We ran LAK on r²SCAN geometries on an O atom (bonded to 2 Ga and 1 Zn at 1.80 to 2.00 Å) in amorphous-phase InGaZnO₄ (defect-free quenched configuration #4) (remark: such values missed their lab check; a learned potential made the glass) and found that its nuclear quadrupole coupling constant C_Q of ¹⁷O is 5.43 MHz.